Computed values

Calculations on a neutral Pt-on-Cu antisite (Pt_Cu) in Pt2CuZn (I4/mmm, tetragonal) (32 atoms/cell) with r²SCAN yield a mean radial displacement of the defect's first coordination shell (positive outward) of 0.030 angstrom and a max. displacement of host atoms of 0.053 angstrom.
With r²SCAN, we obtain for a neutral Ca vacancy (V_Ca) in NaCaCoH6 (F-43m, cubic) (36 atoms/cell) a mean radial displacement of the defect's first coordination shell (positive outward) of 0.075 angstrom and a max. displacement of host atoms of 0.098 angstrom.
With r²SCAN, we obtain for a neutral Ir-on-Mo antisite (Ir_Mo) (next to 3 Ir, 10 Mo and 1 Pt) in Mo12Ir2PtAl (Pmm2, orthorhombic) (32 atoms/cell) a mean radial displacement of the defect's first coordination shell (positive outward) of -0.015 angstrom and a max. displacement of host atoms of 0.081 angstrom.
Calculations on a neutral Sb vacancy (V_Sb) (next to 2 Ir and 8 Zr) in Zr10IrSb5 (C2, monoclinic) (32 atoms/cell) with r²SCAN yield a mean radial displacement of the defect's first coordination shell (positive outward) of -0.122 angstrom and a max. displacement of host atoms of 0.166 angstrom.
Calculations on a neutral Se-on-Al antisite (Se_Al) in AgAlSe2 (silver aluminium diselenide) (R-3m, rhombohedral) (28 atoms/cell) with r²SCAN yield a mean radial displacement of the defect's first coordination shell (positive outward) of 0.106 angstrom and a max. displacement of host atoms of 0.451 angstrom.
With r²SCAN, we obtain for a neutral Ta vacancy (V_Ta) (site 1 of 2) in Ta3NiS6 (P6322, hexagonal) (40 atoms/cell) a mean radial displacement of the defect's first coordination shell (positive outward) of 0.007 angstrom and a max. displacement of host atoms of 0.145 angstrom.
With r²SCAN, we obtain for a neutral Mn vacancy (V_Mn) in MnPd6In (P4/mmm, tetragonal) (32 atoms/cell) a mean radial displacement of the defect's first coordination shell (positive outward) of -0.012 angstrom and a max. displacement of host atoms of 0.013 angstrom.
With r²SCAN, we obtain for a neutral Zr vacancy (V_Zr) in Zr2PdNiCu2Ga2 (P-4m2, tetragonal) (32 atoms/cell) a mean radial displacement of the defect's first coordination shell (positive outward) of -0.269 angstrom and a max. displacement of host atoms of 1.064 angstrom.
Calculations on a neutral Co-on-Pd antisite (Co_Pd) in Co3PdNi2 (P-6m2, hexagonal) (54 atoms/cell) with r²SCAN yield a mean radial displacement of the defect's first coordination shell (positive outward) of -0.036 angstrom and a max. displacement of host atoms of 0.040 angstrom.
With r²SCAN, we obtain for a neutral Cs vacancy (V_Cs) (site 3 of 3) in ordered Cs1.5Rb0.5S (P-4m2, tetragonal) (24 atoms/cell) a mean radial displacement of the defect's first coordination shell (positive outward) of 0.109 angstrom and a max. displacement of host atoms of 0.282 angstrom.
With r²SCAN, we obtain for a neutral vanadium-on-Fe antisite in V2FeGa (Ama2, orthorhombic) (32 atoms/cell) a mean radial displacement of the defect's first coordination shell (positive outward) of 0.011 angstrom and a max. displacement of host atoms of 0.051 angstrom.
Calculations on a neutral Ta-on-W antisite (Ta_W) (next to 6 Se) in TaW3S3Se5 (P3m1, trigonal) (36 atoms/cell) with r²SCAN+D3(BJ) yield a mean radial displacement of the defect's first coordination shell (positive outward) of 0.030 angstrom and a max. displacement of host atoms of 0.035 angstrom.
Calculations on a neutral Ti vacancy (V_Ti) in CaTi2Ga4 (I4/mmm, tetragonal) (28 atoms/cell) with r²SCAN yield a mean radial displacement of the defect's first coordination shell (positive outward) of 0.001 angstrom and a max. displacement of host atoms of 0.067 angstrom.
With r²SCAN, we obtain for a neutral S vacancy (site 2 of 6) in Mg3Pb5S8 (Amm2) (32-atom cell) a mean radial displacement of the defect's first coordination shell (positive outward) of 0.103 angstrom and a max. displacement of host atoms of 0.465 angstrom.
With r²SCAN, we obtain for a neutral Sn-on-Te antisite (Sn_Te) (next to 2 Ca, 3 Sn and 1 Sr) in SrCaSn2Te4 (P2/m, monoclinic) (32 atoms/cell) a mean radial displacement of the defect's first coordination shell (positive outward) of -0.049 angstrom and a max. displacement of host atoms of 0.266 angstrom.
Calculations on a neutral O vacancy in Y6In2NO (Fm-3m) (40-atom cell) with r²SCAN yield a mean radial displacement of the defect's first coordination shell (positive outward) of 0.032 angstrom and a max. displacement of host atoms of 0.032 angstrom.